Crystal, System, Method, Remark, Mean bond length of Cl bound to 1 cation (at the polarization's negative face) [Å], Mean Bader charge of Cl bound to 1 cation (at the polarization's negative face) [e], Mean bond length of O bound to 2 cations (at the polarization's negative face) [Å], Mean Bader charge of O bound to 2 cations (at the polarization's negative face) [e], Mean bond length of O bound to 3 cations (at the polarization's negative face) [Å], Mean Bader charge of O bound to 3 cations (at the polarization's negative face) [e]
vacuum-separated ZrO2 (011) slab containing 8 cation planes and constructed from the non-centrosymmetric orthorhombic structure (space group Pca2_1), "polar axis c, with 1 HCl taken up on each face per 38 Å² cell", r2SCAN+rVV10, not checked against measurements; it may have no barrier to the lower form; only metastable, 2.39, -0.65, 2.02, -1.26, 2.10, -1.30